Within DFT (PBE), a (010) slab of Ca2PtZn (Amm2, #38) (slab thickness = 6.3 Å) is found to have a work function of 3.31 eV.
Within DFT (PBEsol), a (11-20) slab of cobalt(II) telluride (P63/mmc, #194) (slab thickness = 7.9 Å) is found to have a work function of 4.63 eV.
Within DFT (PBEsol), a (001) slab of B31 nickel monosilicide (slab thickness = 14.0 Å) is found to have a work function of 4.53 eV. In experiments on NiSi (Pnma), the work function is 4.7 eV.
A two-dimensional structure of S4VW (C2/m, #12) (1 ML) was studied in optB88-vdW, where its work function equals 5.95 eV.
Within r2SCAN meta-GGA, a (010) slab of Ag2CuSn (P21/m, #11) (slab thickness = 4.5 Å) is found to have a work function of 4.44 eV.
Within r2SCAN meta-GGA, a (010) slab of CoGePtSi (Pmc21, #26) (slab thickness = 18.1 Å) is found to have a work function of 4.66 eV.
A (10-10) slab of MoN2Ta (P-3m1, #164) (slab thickness = 5.0 Å) was studied in DFT (PBE), where its work function equals 4.57 eV.
A two-dimensional structure of HfTaTe4 (P2/m, #10) (2L) was studied in rev-vdW-DF2, where its work function equals 4.69 eV.